Computed values

monoclinic Na2UPuN4 in P2/m
functional: r2SCAN
mean electron effective mass: 8.10 electron masses

rhombohedral Pd3S2 in R32
functional: r2SCAN
rms displacement along one axis at 0 K (Pd): 0.039 Å
rms displacement along one axis at 0 K (S): 0.049 Å

rhombohedral GeSb2Te4 (GST124) in R3m, 121Sb Mössbauer spectrum
functional: r2SCAN+rVV10
mean isomer shift against InSb: -5.96 mm/s

hexagonal La2Ir2Te in P6_3/mmc
functional: r2SCAN+rVV10
field gradient Vzz (Ir): 15.3 ×10²¹ V/m²
field gradient's asymmetry (Ir): 0.00